Simulation summary

Formula; Symmetry; System; Method; Result; expt.
CdZn7O8; P3m1; -2% biaxial strain in the (11-20) plane; HSE06; volume 12 Å³ per atom; -
SnGeSi2O8; Pm; -; GW (G0W0@r2SCAN); computed band gap 5.0 eV; -
Ag2Si2Zn; C2/m; -; LDA; volume 17 Å³ per atom; -
CsDySe2; R-3m; cell parameters taken from DyTlSe2; HISS; largest spin moment on one atom 4.880 μB; -
L12-ordered CoNi3; -; -; HSE06; largest spin moment on one atom 2.144 μB; CoNi3 (Fm-3m): ordered moment = 1.9 μB (for Co, neutron diffraction)
Fe5Co2Ni; R3m; -; PBEsol; lowest optical phonon at the zone centre (negative if imaginary) 141.6 cm⁻¹; -
GePdPt3Si3; R3m; -; PBEsol; volume 15 Å³ per atom; -
Ag2CdSe2SnTe2; C2; -; optPBE-vdW; volume 32 Å³ per atom; -
CrP2Se6; R3; (0001) plane strained biaxially by +3%; r2SCAN+rVV10; "density of states within about 0.2 eV of the Fermi level 0.501 states/eV per atom; spin polarisation near the Fermi level 90.13 %; largest spin moment on one atom 2.941 μB; energy relative to the unstrained cell 11.37 meV/atom; mean in-plane stress, positive in tension 2.363 GPa"; -
AlGaIn4P6; Cm; -; r2SCAN; mean distance from the P site to its 4 nearest neighbours 2.493 Å; -
C20H8S2; P2_1/c; -; rVV10; lowest optical phonon at the zone centre (negative if imaginary) 32.84 cm⁻¹; -
orthorhombic PdSn; -; -0.75% [100] uniaxial strain; r2SCAN; "density of states within about 0.2 eV of the Fermi level 0.234 states/eV per atom; energy relative to the unstrained cell 0.182 meV/atom; uniaxial stress, positive in tension -0.514 GPa"; -
Pt4Cu5Al3; P3m1; -; HISS+SOC; density of states within about 0.4 eV of the Fermi level 0.252 states/eV per atom; -
CdO2Sn; Imma; -; rVV10; energy of formation -1.1 eV per atom; -
BiO3Ti; Pm-3m; -; PBEsol+DMFT; computed band gap 0.0 eV; -
NbNiTa; P4/nmm; cell parameters taken from TaNbPd; r2SCAN; "reflectance at 589 nm 57.59 %; refractive index at 589 nm 3.406; extinction coefficient at 589 nm 3.565; refractive index at 193 nm 1.035; extinction coefficient at 193 nm 2.514"; -